DFT results

- gaseous PBr2⁺, cation of: phosphorus dibromide: ωB97M-V//ωB97X-D3(BJ) 2S+1 (ground state) 1
- MeOH adsorbed on Si0.5Ge0.5(100)-(2×1), with one H on each dimer atom, coverage 0.82 per nm², intact: r2SCAN+rVV10 (remark: not checked against measurements; one random arrangement of the alloy) ΔE_ads (negative means binding) -0.31 eV
- bare RuAl(110), C atom (bonded to H, 2 C and Ru, and to Ru of the surface) of intact adsorbed Ru(EtCp)2, coverage 1.00 per nm²: PBEsol ΔSCF on r2SCAN+rVV10 geometries (remark: not checked against measurements; partly dissociated, with a bond stretched by over 18%; at best metastable, as a reacted form is lower) C 1s chemical shift ΔE_b against C with H, 2 C and Ru neighbours (the heavy ones at 1.43, 1.43 and 2.18 Å) in Ru(EtCp)2 vapour, corrected by adding the work function of the adsorbate-free substrate -0.22 eV
- deposition of Ru(s) from RuCl4(g) and 4/3 SiH3CH3(g), releasing 4/3 SiCl3CH3(g) and 2 H2(g): r2SCAN+rVV10//rev-vdW-DF2 (remark: this method missed its lab check, putting depositions too far uphill) ZPE-uncorrected reaction energy (electronic energies only) -5.52 eV, ΔG at 200 °C with each gas at 1 bar -5.86 eV, ΔG at 300 °C with each gas at 1 bar -5.92 eV, ΔG at 400 °C with each gas at 1 bar -5.99 eV